crystal; space group; functional; lowest optical phonon frequency at Γ (imaginary shown as negative) [cm^-1]
tellurium-I; -; WC; 70.85
Mg2SnZn2O5; R3m; MACE-MPA-0 (machine-learned potential); 19.99